r2SCAN+rVV10 gives an isolated W adatom on W-doped Al(111) (25% substitution in the first layer) (remark: not checked against measurements; the adatom is partly embedded, or the surface buckles under it; the added element's arrangement is assumed) an adatom migration barrier for hopping in the most favourable direction of 2.115 eV and an E_exch, barrier for swapping with a top-layer atom of 0.454 eV.

DFT-PBEsol predicts that Mo on Pt(111)-supported pseudomorphic bilayer Ru (one adatom) (remark: not checked against measurements; the added element's arrangement is assumed) has an adatom migration barrier for hopping in the most favourable direction of 0.639 eV.

RPBE gives a single H adatom on Ir(100) (remark: the same calculation in r2SCAN+rVV10 missed its lab check on barriers) an adatom migration barrier for hopping in the most favourable direction of 0.100 eV.

r2SCAN+rVV10 predicts that a single Zn adatom on Si(100)-(2×1), with one H on each dimer atom (remark: this method missed its lab check on barriers) has an adatom migration barrier for hopping in the most favourable direction of 0.191 eV and a ΔE_hop, second easiest direction of 0.197 eV.

r2SCAN+rVV10 gives one adsorbed Y atom on an Ni(111) substrate (remark: this method missed its lab check on barriers) an adatom migration barrier for hopping in the most favourable direction of 0.057 eV.

RPBE gives one adsorbed Ge atom on an Re(0001) substrate (remark: the same calculation in r2SCAN+rVV10 missed its lab check on barriers) an adatom migration barrier for hopping in the most favourable direction of 0.157 eV.

DFT-PBEsol predicts that one adsorbed Cr atom on an Pd(100) substrate (remark: the same calculation in r2SCAN+rVV10 missed its lab check on barriers) has an adatom migration barrier for hopping in the most favourable direction of 0.884 eV and an E_exch, barrier for swapping with a top-layer atom of 0.368 eV.

r2SCAN+rVV10 gives Bi/GaN(10-10) (single adatom, bare surface) (remark: this method missed its lab check on barriers; the search for paths was incomplete; a saddle lies slightly off the traced path; assumes that the spin changes freely along the path) an adatom migration barrier for hopping in the most favourable direction of 0.806 eV and a ΔE_hop, second easiest direction of 1.379 eV.

DFT-PBEsol gives one adsorbed Ti atom on an Au(111) substrate (remark: the same calculation in r2SCAN+rVV10 missed its lab check on barriers; the adatom is metastable, as it's lower once it enters or rearranges the surface) an adatom migration barrier for hopping in the most favourable direction of 0.064 eV and an E_exch, barrier for swapping with a top-layer atom of 0.451 eV.

r2SCAN+rVV10 gives an adsorbed Co monomer on Cu(110) stretched biaxially by 1.5% (remark: not checked against measurements; the adatom is metastable, as it's lower once it enters or rearranges the surface) an adatom migration barrier for hopping in the most favourable direction of 0.345 eV, a ΔE_hop, second easiest direction of 1.470 eV and an E_exch, barrier for swapping with a top-layer atom of 0.373 eV.

RPBE predicts that a single Y adatom on Rh(110) (remark: the same calculation in r2SCAN+rVV10 missed its lab check on barriers) has an adatom migration barrier for hopping in the most favourable direction of 0.088 eV, a ΔE_hop, second easiest direction of 1.112 eV and an E_exch, barrier for swapping with a top-layer atom of 0.536 eV.

RPBE gives Co on Ru(0001)-supported pseudomorphic bilayer Pt (one adatom) (remark: not checked against measurements; the adatom is metastable, as it's lower once it enters or rearranges the surface; the added element's arrangement is assumed) an adatom migration barrier for hopping in the most favourable direction of 0.170 eV.